DFT results

At the PET-OMat-S+D3(BJ) (machine-learned potential) level, Zr₃SiGe₂N₈ (space group C2) (remark: doubtful: the cell and its end members may not have kept one structure) shows an energy of mixing from Zr3Ge3N8 and Zr3Si3N8 in the C2 structure of 33.69 meV/atom.